Task: estimate the EAM (force field) result for the (11-20) surface of FeNi [R-3m] (6.3 Å film).
Answer: surface energy 1.86 J m⁻²

Task: estimate the PBE+D3(BJ) result for AgCuS2 [P21/c] (remark: doubtful: it includes the strain energy of another functional's geometry).
Answer: enthalpy of formation -0.09 eV atom⁻¹